Relaxed structures from a DFT study of O on Si's site at the extrinsic stacking fault on (111) in Si (Fd-3m)

They can include metastable forms, forms that only their symmetry keeps from distorting, and reference structures, such as a clean host or a free molecule. Many lattices were held, and may come from another functional. Learned potentials proposed many of the starting structures, and made any amorphous part.

A periodic cell with the fault and a point defect at one site (1 O and 239 Si atoms), relaxed in r2SCAN:
240
Lattice="11.54 -6.6626 0 0 13.3252 0 0 0 31.4439" pbc="T T T"
Si 9.607 -3.338 2.338
Si 3.84 -0.006 2.342
Si 7.684 -0.008 2.341
Si 11.53 -0.007 2.34
Si 1.915 3.328 2.342
Si 5.76 3.326 2.339
Si 9.605 3.323 2.34
Si 3.835 6.658 2.341
Si 7.681 6.656 2.34
Si 11.53 6.657 2.339
Si 1.913 9.988 2.338
Si 5.759 9.989 2.34
Si 11.53 -4.447 3.125
Si 5.762 -1.118 3.134
Si 9.607 -1.119 3.129
Si 3.838 2.215 3.128
Si 7.68 2.212 3.13
Si 11.529 2.214 3.126
Si 1.913 5.549 3.134
Si 5.756 5.545 3.13
Si 9.605 5.546 3.125
Si 3.834 8.879 3.129
Si 7.682 8.878 3.126
Si 1.914 12.209 3.125
Si 11.525 -4.451 5.483
Si 5.758 -1.123 5.496
Si 9.602 -1.124 5.488
Si 3.832 2.212 5.487
Si 7.673 2.208 5.49
Si 11.523 2.21 5.483
Si 1.906 5.548 5.496
Si 5.749 5.541 5.49
Si 9.6 5.542 5.483
Si 3.828 8.877 5.488
Si 7.676 8.873 5.483
Si 1.909 12.206 5.483
Si 7.684 -2.237 6.285
Si 11.525 -2.233 6.28
Si 1.908 1.101 6.269
Si 5.749 1.097 6.284
Si 9.599 1.097 6.27
Si 3.824 4.43 6.284
Si 7.676 4.431 6.27
Si 11.525 4.43 6.267
Si 1.905 7.772 6.285
Si 5.75 7.764 6.27
Si 9.6 7.765 6.267
Si 3.829 11.097 6.28
Si 7.685 -2.245 8.649
Si 11.521 -2.239 8.64
Si 1.901 1.097 8.626
Si 5.74 1.091 8.646
Si 9.593 1.094 8.625
Si 3.815 4.425 8.646
Si 7.672 4.429 8.625
Si 11.518 4.427 8.622
Si 1.898 7.778 8.649
Si 5.744 7.761 8.625
Si 9.594 7.761 8.622
Si 3.822 11.096 8.64
Si 9.613 -3.36 9.448
Si 3.808 -0.015 9.443
Si 7.672 -0.019 9.418
Si 11.517 -0.013 9.415
Si 1.891 3.305 9.443
Si 5.749 3.319 9.413
Si 9.596 3.315 9.407
Si 11.517 6.649 9.393
Si 3.819 6.653 9.418
Si 7.669 6.652 9.406
Si 1.897 10.005 9.449
Si 5.747 9.98 9.415
Si 11.481 6.628 11.742
Si 9.619 -3.377 11.82
Si 3.786 -0.012 11.812
Si 7.665 -0.024 11.771
Si 11.513 -0.018 11.768
Si 1.883 3.285 11.812
Si 5.754 3.322 11.764
Si 9.594 3.312 11.758
Si 3.812 6.65 11.771
Si 7.665 6.652 11.758
Si 1.885 10.019 11.82
Si 5.741 9.979 11.768
Si 7.673 2.201 12.548
Si 5.743 5.545 12.548
Si 5.73 -1.126 12.554
Si 9.597 -1.139 12.558
Si 3.838 2.215 12.567
Si 11.512 2.204 12.558
Si 1.89 5.525 12.554
Si 9.568 5.524 12.559
Si 3.812 8.88 12.558
Si 7.665 8.868 12.558
Si 11.527 -4.538 12.664
Si 1.833 12.252 12.666
Si 9.63 -1.193 14.924
Si 5.728 -1.136 14.922
Si 3.862 2.229 14.937
Si 7.687 2.184 14.914
Si 11.505 2.223 14.928
Si 1.881 5.528 14.922
Si 9.604 5.546 14.896
Si 5.735 5.565 14.914
Si 3.781 8.936 14.924
Si 7.678 8.852 14.928
Si 1.751 -0.911 15.079
Si 0.086 1.97 15.076
Si 9.663 -3.458 15.718
Si 7.683 -0.055 15.7
Si 3.823 0.017 15.728
Si 11.516 -0.009 15.709
Si 1.926 3.3 15.728
Si 5.78 3.337 15.706
Si 9.582 3.345 15.676
Si 7.687 6.626 15.675
Si 3.794 6.681 15.7
Si 5.751 9.977 15.708
Si 1.837 10.097 15.718
O 0.568 0.323 15.973
Si 0.129 0.072 17.786
Si 7.716 0.004 18.049
Si 9.627 3.347 18.019
Si 3.862 6.68 18.049
Si 7.712 6.663 18.019
Si 5.778 -3.322 18.054
Si 9.626 -3.325 18.053
Si 3.886 0.017 18.069
Si 5.79 3.342 18.054
Si 1.958 3.355 18.069
Si 0.012 6.664 18.054
Si 1.934 9.998 18.053
Si 9.693 -5.576 18.708
Si 0.018 11.18 18.709
Si 3.857 -2.21 18.839
Si 7.703 -2.215 18.839
Si 1.96 1.131 18.823
Si 5.805 1.124 18.846
Si 9.638 1.128 18.83
Si 0.015 4.445 18.839
Si 3.876 4.465 18.846
Si 7.713 4.453 18.831
Si 1.934 7.778 18.839
Si 5.797 7.782 18.83
Si 9.667 -5.565 21.125
Si 0.014 11.153 21.125
Si 3.863 -2.213 21.21
Si 7.711 -2.216 21.209
Si 1.934 1.116 21.2
Si 5.79 1.119 21.216
Si 9.633 1.124 21.203
Si 7.706 4.449 21.202
Si 0.015 4.452 21.21
Si 3.864 4.455 21.216
Si 1.936 7.785 21.209
Si 5.79 7.78 21.203
Si 5.786 -3.326 21.996
Si 9.635 -3.346 21.965
Si 0.019 0.01 21.989
Si 3.861 0.009 21.993
Si 7.714 0.007 21.999
Si 1.939 3.339 21.993
Si 5.786 3.341 22.001
Si 9.646 3.355 21.964
Si 0.013 6.673 21.996
Si 3.864 6.677 21.999
Si 7.729 6.676 21.963
Si 1.92 10.017 21.965
Si 5.78 -3.326 24.349
Si 9.627 -3.339 24.329
Si 0.01 0.006 24.346
Si 3.856 0.008 24.349
Si 1.934 3.335 24.348
Si 9.637 3.345 24.328
Si 0.01 6.668 24.349
Si 7.715 6.674 24.328
Si 1.922 10.007 24.329
Si 7.707 0.005 24.351
Si 5.782 3.339 24.353
Si 3.858 6.672 24.351
Si 7.704 -4.438 25.131
Si 1.932 -1.104 25.132
Si 5.78 -1.104 25.134
Si 9.628 -1.115 25.125
Si 0.009 2.225 25.132
Si 3.857 2.227 25.138
Si 7.712 2.231 25.125
Si 1.934 5.557 25.134
Si 5.788 5.564 25.125
Si 9.628 5.559 25.131
Si 0.008 8.891 25.131
Si 3.848 8.896 25.125
Si 7.697 -4.441 27.49
Si 1.926 -1.108 27.491
Si 5.773 -1.108 27.491
Si 9.621 -1.114 27.486
Si 0.003 2.222 27.491
Si 3.851 2.224 27.494
Si 7.702 2.225 27.486
Si 1.927 5.554 27.491
Si 5.778 5.558 27.486
Si 9.62 5.554 27.489
Si 0.003 8.887 27.49
Si 3.846 8.889 27.486
Si 9.619 -5.551 28.279
Si 3.849 -2.217 28.279
Si 7.696 -2.22 28.277
Si 1.926 1.112 28.281
Si 5.777 1.114 28.276
Si 9.62 1.109 28.275
Si 0.004 4.442 28.279
Si 3.853 4.446 28.276
Si 7.697 4.444 28.278
Si 1.925 7.776 28.277
Si 5.77 7.777 28.275
Si 0.002 11.106 28.279
Si 7.69 -2.223 30.636
Si 11.537 -2.223 30.637
Si 1.921 1.109 30.64
Si 5.769 1.109 30.636
Si 9.613 1.106 30.635
Si 3.845 4.442 30.636
Si 7.69 4.44 30.637
Si 11.535 4.44 30.638
Si 1.92 7.771 30.636
Si 5.765 7.773 30.635
Si 9.613 7.77 30.638
Si 3.843 11.103 30.637
Si 9.613 -3.334 31.424
Si 3.845 -0.002 31.426
Si 7.69 -0.003 31.426
Si 11.536 -0.003 31.425
Si 1.921 3.331 31.426
Si 5.767 3.329 31.424
Si 9.612 3.327 31.425
Si 3.842 6.662 31.426
Si 7.687 6.661 31.425
Si 11.536 6.66 31.425
Si 1.919 9.992 31.424
Si 5.765 9.993 31.425

A periodic cell with the fault and a point defect at one site (1 O and 239 Si atoms), relaxed in r2SCAN:
240
Lattice="11.54 -6.6626 0 0 13.3252 0 0 0 31.4439" pbc="T T T"
Si 11.529 -6.656 2.339
Si 5.758 -3.324 2.34
Si 9.606 -3.325 2.34
Si 3.835 0.007 2.337
Si 7.681 0.005 2.341
Si 11.529 0.006 2.339
Si 1.914 3.341 2.341
Si 5.759 3.338 2.339
Si 9.603 3.334 2.341
Si 3.836 6.671 2.341
Si 7.682 6.668 2.34
Si 1.911 10 2.337
Si 7.681 -4.435 3.125
Si 11.53 -4.434 3.125
Si 1.911 -1.103 3.123
Si 5.755 -1.102 3.126
Si 9.605 -1.103 3.126
Si 3.836 2.229 3.125
Si 7.677 2.225 3.132
Si 11.528 2.227 3.125
Si 1.912 5.564 3.132
Si 5.758 5.559 3.126
Si 9.605 5.558 3.125
Si 3.832 8.893 3.126
Si 7.67 -4.429 5.481
Si 11.52 -4.429 5.482
Si 1.901 -1.098 5.479
Si 5.742 -1.097 5.484
Si 9.595 -1.097 5.483
Si 3.825 2.234 5.481
Si 7.664 2.229 5.492
Si 11.517 2.232 5.481
Si 1.902 5.573 5.491
Si 5.748 5.565 5.483
Si 9.595 5.563 5.482
Si 3.821 8.901 5.484
Si 9.595 -5.539 6.264
Si 3.819 -2.205 6.277
Si 7.667 -2.205 6.264
Si 11.518 -2.207 6.269
Si 1.904 1.123 6.265
Si 5.737 1.119 6.285
Si 9.593 1.124 6.27
Si 3.823 4.456 6.27
Si 7.67 4.454 6.269
Si 11.519 4.452 6.265
Si 1.899 7.798 6.285
Si 5.743 7.789 6.264
Si 9.588 -5.536 8.619
Si 3.807 -2.198 8.637
Si 7.656 -2.199 8.618
Si 11.511 -2.203 8.625
Si 1.897 1.125 8.62
Si 5.72 1.119 8.65
Si 9.585 1.13 8.627
Si 3.813 4.459 8.626
Si 7.663 4.458 8.625
Si 11.513 4.457 8.62
Si 1.891 7.812 8.649
Si 5.732 7.795 8.618
Si 11.517 -6.649 9.394
Si 5.733 -3.31 9.407
Si 9.578 -3.311 9.393
Si 7.658 0.021 9.411
Si 11.509 0.02 9.41
Si 1.891 3.343 9.411
Si 5.737 3.348 9.41
Si 9.59 3.353 9.411
Si 3.811 6.682 9.411
Si 7.656 6.686 9.393
Si 3.791 0.008 9.461
Si 1.888 10.038 9.46
Si 11.495 -6.637 11.743
Si 9.563 -3.304 11.741
Si 7.642 6.695 11.741
Si 5.724 -3.305 11.761
Si 3.754 0.002 11.838
Si 7.649 0.029 11.765
Si 11.505 0.02 11.761
Si 1.89 3.338 11.767
Si 5.735 3.352 11.761
Si 9.594 3.356 11.767
Si 3.8 6.687 11.764
Si 1.875 10.073 11.837
Si 7.646 -4.415 12.54
Si 11.476 -4.418 12.524
Si 9.577 -1.086 12.539
Si 5.728 5.575 12.54
Si 9.563 5.596 12.524
Si 5.722 -1.085 12.555
Si 3.818 2.237 12.563
Si 11.512 2.238 12.563
Si 7.666 2.254 12.552
Si 1.881 5.56 12.552
Si 3.801 8.913 12.554
Si 1.803 -1.041 12.757
Si 11.392 -4.533 14.857
Si 7.644 -4.413 14.911
Si 5.767 -1.092 14.923
Si 9.6 -1.096 14.905
Si 3.823 2.227 14.933
Si 11.522 2.238 14.933
Si 7.713 2.291 14.922
Si 1.874 5.501 14.921
Si 5.748 5.561 14.906
Si 9.621 5.726 14.857
Si 3.826 8.877 14.922
Si 1.852 -1.068 15.236
Si 5.742 -3.315 15.712
Si 9.581 -3.324 15.681
Si 3.872 0.018 15.747
Si 7.702 0.041 15.703
Si 11.522 0.002 15.708
Si 1.826 3.227 15.692
Si 5.759 3.348 15.708
Si 9.658 3.468 15.692
Si 3.813 6.638 15.703
Si 7.669 6.69 15.681
Si 1.919 9.965 15.747
O 0.717 -0.412 16.303
Si 0.254 -0.146 17.904
Si 9.654 -3.37 18.025
Si 1.938 3.301 18.042
Si 9.65 3.335 18.042
Si 7.746 6.651 18.025
Si 5.792 -3.344 18.058
Si 3.926 -0.002 18.091
Si 7.745 -0.023 18.053
Si 5.805 3.314 18.057
Si 0.033 6.642 18.057
Si 3.892 6.63 18.053
Si 1.965 9.928 18.091
Si 9.775 -5.643 18.657
Si 7.733 -2.256 18.83
Si 9.657 1.105 18.829
Si 0.022 4.417 18.832
Si 3.872 4.41 18.829
Si 7.726 4.435 18.832
Si 5.82 7.756 18.83
Si 3.876 -2.237 18.855
Si 1.999 1.096 18.863
Si 5.843 1.097 18.862
Si 1.971 7.718 18.863
Si 0.051 11.047 18.863
Si 9.697 -5.598 21.091
Si 3.877 -2.238 21.226
Si 7.728 -2.245 21.204
Si 1.959 1.09 21.228
Si 5.814 1.094 21.229
Si 9.65 1.1 21.207
Si 0.026 4.424 21.205
Si 3.872 4.419 21.207
Si 7.722 4.428 21.206
Si 1.959 7.744 21.229
Si 5.808 7.755 21.204
Si 0.035 11.084 21.228
Si 9.652 -3.382 21.955
Si 5.803 -3.35 22
Si 0.037 -0.02 21.999
Si 3.886 -0.015 22.01
Si 7.735 -0.023 22.003
Si 1.949 3.316 22.003
Si 5.801 3.318 22.003
Si 9.643 3.318 22.003
Si 0.027 6.643 22.003
Si 3.888 6.639 22.002
Si 7.755 6.658 21.955
Si 1.956 9.969 22.01
Si 9.641 -3.362 24.323
Si 7.732 6.657 24.323
Si 5.795 -3.346 24.354
Si 0.022 -0.013 24.354
Si 3.873 -0.012 24.362
Si 7.722 -0.017 24.356
Si 1.945 3.319 24.356
Si 5.794 3.321 24.356
Si 9.638 3.319 24.356
Si 0.021 6.647 24.356
Si 3.876 6.647 24.355
Si 1.946 9.977 24.362
Si 7.719 -4.456 25.133
Si 1.946 -1.123 25.14
Si 5.795 -1.124 25.141
Si 9.641 -1.139 25.128
Si 0.021 2.208 25.137
Si 3.869 2.212 25.142
Si 7.716 2.206 25.14
Si 1.948 5.541 25.14
Si 5.807 5.546 25.128
Si 9.639 5.541 25.138
Si 0.019 8.869 25.142
Si 3.871 8.869 25.141
Si 7.708 -4.45 27.492
Si 1.935 -1.117 27.497
Si 5.784 -1.118 27.497
Si 9.63 -1.126 27.488
Si 0.011 2.214 27.495
Si 3.859 2.216 27.498
Si 7.706 2.213 27.496
Si 1.937 5.546 27.496
Si 5.79 5.548 27.488
Si 9.628 5.546 27.495
Si 0.011 8.875 27.498
Si 3.86 8.875 27.497
Si 9.628 -5.558 28.283
Si 3.858 -2.227 28.282
Si 7.706 -2.229 28.282
Si 1.934 1.106 28.283
Si 5.781 1.104 28.283
Si 9.627 1.098 28.278
Si 0.013 4.434 28.282
Si 3.863 4.439 28.278
Si 7.706 4.435 28.282
Si 1.935 7.767 28.283
Si 5.784 7.767 28.282
Si 0.01 11.098 28.283
Si 9.617 -5.553 30.64
Si 3.847 -2.221 30.639
Si 7.695 -2.222 30.64
Si 1.924 1.112 30.64
Si 5.771 1.11 30.639
Si 9.617 1.107 30.637
Si 0.002 4.441 30.639
Si 3.85 4.444 30.637
Si 7.695 4.441 30.639
Si 1.924 7.772 30.64
Si 5.772 7.773 30.64
Si -0.001 11.104 30.64
Si 5.77 -3.331 31.426
Si 9.617 -3.331 31.427
Si 0 0 31.426
Si 3.846 0.001 31.424
Si 7.692 -0.001 31.427
Si 1.925 3.334 31.426
Si 5.771 3.332 31.426
Si 9.615 3.328 31.426
Si 0 6.662 31.426
Si 3.847 6.664 31.427
Si 7.693 6.662 31.427
Si 1.922 9.995 31.424

A periodic cell with the fault and a point defect at one site (1 O and 239 Si atoms), relaxed in r2SCAN:
240
Lattice="11.54 -6.6626 0 0 13.3252 0 0 0 31.4439" pbc="T T T"
Si 9.616 -3.339 2.339
Si 3.851 -0.007 2.344
Si 7.695 -0.007 2.342
Si 1.925 3.324 2.339
Si 5.771 3.325 2.341
Si 9.617 3.325 2.342
Si 0 6.656 2.343
Si 3.846 6.656 2.342
Si 7.69 6.656 2.344
Si 1.924 9.988 2.342
Si 5.77 9.988 2.341
Si 0 13.319 2.341
Si 5.774 -1.12 3.133
Si 9.618 -1.121 3.128
Si 0.001 2.214 3.125
Si 3.848 2.214 3.127
Si 7.694 2.213 3.128
Si 1.923 5.542 3.129
Si 5.767 5.543 3.133
Si 9.616 5.545 3.128
Si 0.001 8.876 3.129
Si 3.847 8.876 3.128
Si 7.693 8.876 3.127
Si 1.925 12.208 3.127
Si 5.777 -1.132 5.493
Si 9.618 -1.134 5.486
Si 0 2.203 5.481
Si 3.848 2.202 5.484
Si 7.694 2.202 5.485
Si 1.922 5.528 5.486
Si 5.763 5.53 5.493
Si 9.615 5.535 5.484
Si 0 8.864 5.486
Si 3.846 8.865 5.485
Si 7.691 8.865 5.484
Si 1.925 12.198 5.484
Si 7.702 -2.247 6.286
Si 1.924 1.094 6.267
Si 5.771 1.09 6.272
Si 9.616 1.085 6.267
Si 0 4.418 6.278
Si 3.838 4.416 6.286
Si 7.692 4.423 6.271
Si 1.924 7.748 6.267
Si 5.769 7.752 6.272
Si 9.616 7.757 6.267
Si 0 11.087 6.269
Si 3.848 11.085 6.27
Si 1.923 1.085 8.622
Si 5.77 1.078 8.629
Si 9.615 1.07 8.622
Si -0.001 4.403 8.638
Si 7.691 4.412 8.626
Si 1.924 7.732 8.622
Si 5.769 7.741 8.628
Si 9.616 7.747 8.622
Si -0.001 11.076 8.625
Si 3.848 11.075 8.626
Si 7.708 -2.262 8.65
Si 3.83 4.4 8.65
Si 3.843 -0.028 9.41
Si 7.692 -0.037 9.418
Si 5.767 3.299 9.414
Si 9.616 3.291 9.395
Si 0 6.625 9.413
Si 3.848 6.626 9.418
Si 7.696 6.634 9.411
Si 1.924 9.953 9.394
Si 5.772 9.962 9.413
Si -0.001 13.305 9.398
Si 9.636 -3.377 9.457
Si 1.903 3.286 9.457
Si 9.616 3.276 11.742
Si 1.922 9.938 11.742
Si -0.001 13.293 11.749
Si 9.652 -3.4 11.833
Si 3.843 -0.029 11.765
Si 7.689 -0.048 11.773
Si 1.887 3.263 11.833
Si 5.768 3.296 11.766
Si -0.001 6.615 11.767
Si 3.849 6.614 11.773
Si 7.696 6.634 11.765
Si 5.771 9.958 11.766
Si 7.69 2.179 12.543
Si 9.622 5.498 12.507
Si -0.001 8.835 12.545
Si 3.849 8.842 12.542
Si 1.916 12.16 12.506
Si 9.617 -1.157 12.564
Si 5.754 -1.146 12.558
Si 3.844 2.191 12.567
Si 1.921 5.505 12.564
Si 5.785 5.517 12.558
Si 7.695 8.854 12.566
Si 0 2.113 12.744
Si 9.905 5.428 14.844
Si 1.634 12.09 14.843
Si 5.641 -1.124 14.93
Si 9.589 -1.126 14.933
Si 3.823 2.2 14.939
Si 7.674 2.192 14.912
Si 1.951 5.537 14.933
Si 5.899 5.539 14.93
Si -0.001 8.809 14.919
Si 3.865 8.855 14.911
Si 7.717 8.862 14.938
O 0 12.432 15.123
Si 0 2.137 15.206
Si 3.617 -0.03 15.696
Si 7.621 -0.022 15.706
Si 5.768 3.315 15.71
Si 9.618 3.262 15.693
Si 0 6.617 15.718
Si 3.918 6.641 15.706
Si 7.923 6.633 15.696
Si 1.921 9.924 15.693
Si 5.771 9.977 15.71
Si 9.607 -3.328 15.758
Si 1.933 3.335 15.758
Si 0.001 0.271 17.877
Si 3.81 0.033 18.044
Si 9.637 3.386 18.035
Si 7.73 6.696 18.044
Si 1.904 10.048 18.034
Si 5.769 -3.289 18.058
Si 9.581 -3.255 18.097
Si 7.68 0.061 18.055
Si 1.959 3.408 18.097
Si 5.771 3.374 18.058
Si 0 6.692 18.065
Si 3.861 6.723 18.055
Si 0 11.29 18.686
Si 9.617 -5.477 18.849
Si 3.835 -2.186 18.832
Si 1.923 1.186 18.849
Si 5.743 1.151 18.828
Si 9.625 1.164 18.836
Si 7.705 4.476 18.832
Si 1.915 7.826 18.836
Si 5.797 7.813 18.829
Si 7.668 -2.147 18.864
Si 0 4.48 18.862
Si 3.871 4.515 18.865
Si 0.001 11.19 21.115
Si 9.626 -5.509 21.224
Si 3.845 -2.188 21.206
Si 7.687 -2.175 21.231
Si 5.761 1.145 21.207
Si 1.916 1.153 21.224
Si 9.619 1.151 21.209
Si 0.001 4.481 21.232
Si 3.855 4.487 21.231
Si 7.696 4.474 21.206
Si 1.923 7.813 21.209
Si 5.781 7.808 21.207
Si 5.768 -3.298 22.004
Si 9.614 -3.29 22.011
Si 0.001 0.041 22.005
Si 3.842 0.032 21.998
Si 7.691 0.047 22.005
Si 1.928 3.372 22.011
Si 5.774 3.365 22.004
Si 9.639 3.384 21.964
Si 0.001 6.704 22.005
Si 3.851 6.709 22.005
Si 7.7 6.695 21.999
Si 1.903 10.047 21.963
Si 9.63 3.369 24.331
Si 1.912 10.032 24.331
Si 5.768 -3.303 24.357
Si 9.615 -3.301 24.364
Si 0.001 0.028 24.36
Si 3.845 0.029 24.355
Si 7.693 0.035 24.358
Si 1.926 3.362 24.364
Si 5.774 3.36 24.357
Si 0.001 6.695 24.358
Si 3.848 6.698 24.358
Si 7.696 6.691 24.355
Si 7.692 -4.415 25.143
Si 1.923 -1.083 25.141
Si 5.771 -1.081 25.14
Si 9.617 -1.079 25.143
Si 0.001 2.249 25.143
Si 3.85 2.247 25.143
Si 7.705 2.257 25.132
Si 1.926 5.584 25.143
Si 5.771 5.581 25.14
Si 9.619 5.579 25.141
Si 0.001 8.916 25.137
Si 3.837 8.92 25.133
Si 7.693 -4.424 27.499
Si 1.925 -1.093 27.498
Si 5.771 -1.091 27.497
Si 9.617 -1.09 27.499
Si 0.001 2.239 27.5
Si 3.849 2.239 27.499
Si 7.7 2.243 27.492
Si 1.925 5.572 27.499
Si 5.771 5.571 27.497
Si 9.618 5.569 27.498
Si 0.001 8.904 27.496
Si 3.842 8.906 27.492
Si 9.617 -5.536 28.285
Si 3.848 -2.203 28.285
Si 7.694 -2.204 28.284
Si 1.925 1.126 28.285
Si 5.776 1.129 28.281
Si 9.619 1.129 28.285
Si 0.001 4.46 28.284
Si 3.848 4.459 28.284
Si 7.695 4.46 28.286
Si 1.923 7.792 28.285
Si 5.766 7.792 28.281
Si 0.001 11.122 28.286
Si 9.616 -5.547 30.642
Si 3.848 -2.213 30.642
Si 7.694 -2.214 30.641
Si 1.925 1.116 30.642
Si 5.774 1.118 30.64
Si 9.618 1.118 30.642
Si 0.001 4.449 30.641
Si 3.848 4.448 30.641
Si 7.694 4.449 30.642
Si 1.924 7.781 30.642
Si 5.768 7.78 30.639
Si 0.001 11.111 30.642
Si 5.771 -3.326 31.428
Si 9.617 -3.327 31.426
Si 0.001 0.005 31.428
Si 3.85 0.006 31.429
Si 7.695 0.005 31.429
Si 1.925 3.336 31.426
Si 5.771 3.337 31.428
Si 9.618 3.337 31.429
Si 0.001 6.668 31.429
Si 3.847 6.668 31.429
Si 7.691 6.668 31.429
Si 1.925 10 31.429
